Computed values

single Mo adatom at a close-packed step on Mo(110) with Ti in every other edge site
functional: transition-state theory on RPBE with PBEsol's prefactor
remark: the same calculation in r2SCAN+rVV10 missed its lab check on barriers; the adatom is metastable, as it's lower once it enters or rearranges the surface; the added element's arrangement is assumed
adatom jump rate per path on the terrace at 25 °C: 9.1 s⁻¹
adatom jump rate per path on the terrace at 100 °C: 1700 s⁻¹
adatom jump rate per path on the terrace at 250 °C: 690000 s⁻¹
adatom jump rate per path on the terrace at 400 °C: 1.9e+07 s⁻¹

single Cu adatom at a close-packed step on Cu(100) with W in every other edge site
functional: transition-state theory on RPBE with PBEsol's prefactor
remark: the same calculation in r2SCAN+rVV10 missed its lab check on barriers; the added element's arrangement is assumed
adatom jump rate per path on the terrace at 25 °C: 2800 s⁻¹
adatom jump rate per path on the terrace at 100 °C: 190000 s⁻¹
adatom jump rate per path on the terrace at 250 °C: 2.4e+07 s⁻¹
adatom jump rate per path on the terrace at 400 °C: 3.4e+08 s⁻¹

a single Rh adatom at an A step (with a square microfacet), with Ni in every second site of its edge, of Rh(111)
functional: transition-state theory on PBEsol
remark: the same calculation in r2SCAN+rVV10 missed its lab check on barriers; the added element's arrangement is assumed
adatom jump rate per path on the terrace at 25 °C: 2e+09 s⁻¹
adatom jump rate per path on the terrace at 100 °C: 8.2e+09 s⁻¹
adatom jump rate per path on the terrace at 250 °C: 4.2e+10 s⁻¹
adatom jump rate per path on the terrace at 400 °C: 1e+11 s⁻¹

one Cu adatom at the A step of Ir(111), the step with a square microfacet
functional: transition-state theory on r²SCAN+rVV10
remark: this method missed its lab check on barriers; only a scale, as the barrier is under 3 kT
adatom jump rate per path on the terrace at 400 °C: 1.2e+11 s⁻¹